[ωB97M-V//ωB97X-D3(BJ)] gas-phase dissociative ionization e⁻ + Hf(NH2)3(NMe2) → Hf(NH2)2(NMe2)⁺ + NH2 + 2 e⁻ (remark: not checked against measurements): 0 K thermochemical threshold energy = 10.19 eV
[PBE0-D3(BJ)//ωB97X-D3(BJ)] gas-phase ion-pair formation e⁻ + SiMe3(CF3) → SiMe3⁺ + CF3⁻ + e⁻ (remark: not checked against measurements): 0 K thermochemical threshold energy = 8.51 eV
[CCSD(T)//ωB97X-D3(BJ)] gas-phase reaction e + PH2Br → PHBr + H⁺ + 2e (remark: not checked against measurements): 0 K thermochemical threshold energy = 16.86 eV
[B2GP-PLYP-D3(BJ)//ωB97X-D3(BJ)] gas-phase reaction e + PFBr2 → PBr2 + F⁺ + 2e (remark: not checked against measurements): 0 K thermochemical threshold energy = 22.16 eV
[ωB97M-V//ωB97X-D3(BJ)] the gas-phase ion-pair formation e⁻ + SiF3(hfac) → SiF2(hfac)⁺ + F⁻ + e⁻, hfac: hexafluoroacetylacetonato (remark: not checked against measurements): 0 K thermochemical threshold energy = 9.10 eV
[ωB97M-V//ωB97X-D3(BJ)] gas-phase ion-pair formation e⁻ + OsMe4 → OsMe3⁺ + CH3⁻ + e⁻ (remark: not checked against measurements): 0 K thermochemical threshold energy = 10.01 eV
[PBE0-D3(BJ)//ωB97X-D3(BJ)] loss of H⁻ from GaH2F on gas-phase electron attachment to leave neutral GaHF (remark: not checked against measurements): 0 K thermochemical threshold energy = 2.60 eV
[B2GP-PLYP-D3(BJ)//ωB97X-D3(BJ)] gas-phase reaction e + GeHI2 → GeI2 + H⁺ + 2e (remark: not checked against measurements): 0 K thermochemical threshold energy = 15.00 eV